Computed values

binary-encounter-Bethe (BEB) theory on Hartree-Fock orbitals with an ωB97M-V threshold predicts that gaseous CrBr3 (name: chromium tribromide) (remark: not checked against measurements; its ionization threshold is unsure) has a total electron impact ionisation cross-section at 12 eV of 0.367 Å². binary-encounter-Bethe (BEB) theory on Hartree-Fock orbitals with an ωB97M-V threshold gives gaseous [NbCl5]2 (name: niobium pentachloride dimer) (remark: not checked against measurements) a total electron impact ionisation cross-section at 12 eV of 0.466 Å². binary-encounter-Bethe (BEB) theory on G0W0 levels//ωB97X-D3(BJ) gives gaseous CH2Br2 (name: dibromomethane) (remark: not checked against measurements) a total electron impact ionisation cross-section at 12 eV of 0.605 Å², a total electron impact ionisation cross-section at 15 eV of 2.30 Å², a total electron impact ionisation cross-section at 20 eV of 5.08 Å², a total electron impact ionisation cross-section at 30 eV of 8.58 Å², a total electron impact ionisation cross-section at 50 eV of 11.0 Å² and a total electron impact ionisation cross-section at 70 eV of 11.2 Å². binary-encounter-Bethe (BEB) theory on G0W0 levels//ωB97X-D3(BJ) predicts that gaseous NHBr (name: bromohydridonitrogen) (remark: not checked against measurements) has a total electron impact ionisation cross-section at 12 eV of 0.230 Å², a total electron impact ionisation cross-section at 15 eV of 1.03 Å², a total electron impact ionisation cross-section at 20 eV of 2.52 Å², a total electron impact ionisation cross-section at 30 eV of 4.48 Å², a total electron impact ionisation cross-section at 50 eV of 6.05 Å² and a total electron impact ionisation cross-section at 70 eV of 6.33 Å². binary-encounter-Bethe (BEB) theory on G0W0 levels//ωB97X-D3(BJ) predicts that gaseous TiCl3(O2CH) (name: trichloro(formato)titanium) (remark: not checked against measurements) has a total electron impact ionisation cross-section at 12 eV of 0.0759 Å², a total electron impact ionisation cross-section at 15 eV of 2.02 Å², a total electron impact ionisation cross-section at 20 eV of 6.05 Å², a total electron impact ionisation cross-section at 30 eV of 11.8 Å², a total electron impact ionisation cross-section at 50 eV of 16.7 Å² and a total electron impact ionisation cross-section at 70 eV of 17.9 Å². binary-encounter-Bethe (BEB) theory on G0W0 levels//ωB97X-D3(BJ) gives gaseous WCl5(SH) (name: pentachloro(sulfanyl)tungsten) (remark: not checked against measurements) a total electron impact ionisation cross-section at 12 eV of 0.712 Å², a total electron impact ionisation cross-section at 15 eV of 4.17 Å², a total electron impact ionisation cross-section at 20 eV of 10.9 Å², a total electron impact ionisation cross-section at 30 eV of 19.4 Å², a total electron impact ionisation cross-section at 50 eV of 25.6 Å² and a total electron impact ionisation cross-section at 70 eV of 26.4 Å². binary-encounter-Bethe (BEB) theory on G0W0 levels//ωB97X-D3(BJ) gives gaseous GeF2(OH) (name: difluoro(hydroxo)germanium) (remark: not checked against measurements) a total electron impact ionisation cross-section at 12 eV of 0.0588 Å², a total electron impact ionisation cross-section at 15 eV of 0.300 Å², a total electron impact ionisation cross-section at 20 eV of 1.51 Å², a total electron impact ionisation cross-section at 30 eV of 3.74 Å², a total electron impact ionisation cross-section at 50 eV of 5.98 Å² and a total electron impact ionisation cross-section at 70 eV of 6.82 Å². binary-encounter-Bethe (BEB) theory on G0W0 levels//ωB97X-D3(BJ) predicts that gaseous TeO(OH)2 (name: dihydroxooxotellurium) (remark: not checked against measurements) has a total electron impact ionisation cross-section at 12 eV of 0.188 Å², a total electron impact ionisation cross-section at 15 eV of 1.11 Å², a total electron impact ionisation cross-section at 20 eV of 3.11 Å², a total electron impact ionisation cross-section at 30 eV of 6.11 Å², a total electron impact ionisation cross-section at 50 eV of 8.91 Å² and a total electron impact ionisation cross-section at 70 eV of 9.74 Å². binary-encounter-Bethe (BEB) theory on G0W0 levels//ωB97X-D3(BJ) gives gaseous GaO2 (name: gallium dioxide) (remark: not checked against measurements) a total electron impact ionisation cross-section at 12 eV of 0.183 Å², a total electron impact ionisation cross-section at 15 eV of 0.815 Å², a total electron impact ionisation cross-section at 20 eV of 2.07 Å², a total electron impact ionisation cross-section at 30 eV of 3.79 Å², a total electron impact ionisation cross-section at 50 eV of 5.54 Å² and a total electron impact ionisation cross-section at 70 eV of 6.14 Å². binary-encounter-Bethe (BEB) theory on G0W0 levels//ωB97X-D3(BJ) predicts that gaseous InCl3(OMe2) (name: trichloro(dimethyl ether)indium) (remark: not checked against measurements) has a total electron impact ionisation cross-section at 12 eV of 0.320 Å², a total electron impact ionisation cross-section at 15 eV of 2.90 Å², a total electron impact ionisation cross-section at 20 eV of 7.69 Å², a total electron impact ionisation cross-section at 30 eV of 14.4 Å², a total electron impact ionisation cross-section at 50 eV of 20.2 Å² and a total electron impact ionisation cross-section at 70 eV of 21.5 Å². binary-encounter-Bethe (BEB) theory on G0W0 levels//ωB97X-D3(BJ) gives gaseous GeF4(SMe2) (name: (dimethyl sulfide)tetrafluorogermanium) (remark: not checked against measurements) a total electron impact ionisation cross-section at 12 eV of 0.119 Å², a total electron impact ionisation cross-section at 15 eV of 0.694 Å², a total electron impact ionisation cross-section at 20 eV of 3.64 Å², a total electron impact ionisation cross-section at 30 eV of 8.98 Å², a total electron impact ionisation cross-section at 50 eV of 14.2 Å² and a total electron impact ionisation cross-section at 70 eV of 15.9 Å². binary-encounter-Bethe (BEB) theory on G0W0 levels//ωB97X-D3(BJ) predicts that gaseous HCOOMe (name: methyl formate) (remark: not checked against measurements) has a total electron impact ionisation cross-section at 12 eV of 0.0524 Å², a total electron impact ionisation cross-section at 15 eV of 0.518 Å², a total electron impact ionisation cross-section at 20 eV of 1.94 Å², a total electron impact ionisation cross-section at 30 eV of 4.54 Å², a total electron impact ionisation cross-section at 50 eV of 7.06 Å² and a total electron impact ionisation cross-section at 70 eV of 7.87 Å². binary-encounter-Bethe (BEB) theory on G0W0 levels//ωB97X-D3(BJ) gives gaseous GeMe3(OCH2CF3) (name: trimethyl(2,2,2-trifluoroethoxy)germane) (remark: not checked against measurements) a total electron impact ionisation cross-section at 12 eV of 0.351 Å², a total electron impact ionisation cross-section at 15 eV of 1.66 Å², a total electron impact ionisation cross-section at 20 eV of 5.79 Å², a total electron impact ionisation cross-section at 30 eV of 12.7 Å², a total electron impact ionisation cross-section at 50 eV of 19.2 Å² and a total electron impact ionisation cross-section at 70 eV of 21.1 Å². binary-encounter-Bethe (BEB) theory on G0W0 levels//ωB97X-D3(BJ) predicts that gaseous POF2 (name: difluorooxophosphorus) (remark: not checked against measurements) has a total electron impact ionisation cross-section at 12 eV of 0.0140 Å², a total electron impact ionisation cross-section at 15 eV of 0.239 Å², a total electron impact ionisation cross-section at 20 eV of 1.08 Å², a total electron impact ionisation cross-section at 30 eV of 3.02 Å², a total electron impact ionisation cross-section at 50 eV of 5.10 Å² and a total electron impact ionisation cross-section at 70 eV of 5.93 Å². binary-encounter-Bethe (BEB) theory on G0W0 levels//ωB97X-D3(BJ) predicts that gaseous GeF3I (name: trifluoroiodogermane) (remark: not checked against measurements) has a total electron impact ionisation cross-section at 12 eV of 0.173 Å², a total electron impact ionisation cross-section at 15 eV of 1.08 Å², a total electron impact ionisation cross-section at 20 eV of 3.12 Å², a total electron impact ionisation cross-section at 30 eV of 6.46 Å², a total electron impact ionisation cross-section at 50 eV of 9.38 Å² and a total electron impact ionisation cross-section at 70 eV of 10.2 Å². binary-encounter-Bethe (BEB) theory on G0W0 levels//ωB97X-D3(BJ) predicts that gaseous AlH(OMe)2 (name: hydridodimethoxoaluminium) (remark: not checked against measurements) has a total electron impact ionisation cross-section at 12 eV of 0.279 Å², a total electron impact ionisation cross-section at 15 eV of 1.43 Å², a total electron impact ionisation cross-section at 20 eV of 4.17 Å², a total electron impact ionisation cross-section at 30 eV of 8.25 Å², a total electron impact ionisation cross-section at 50 eV of 11.8 Å² and a total electron impact ionisation cross-section at 70 eV of 12.6 Å².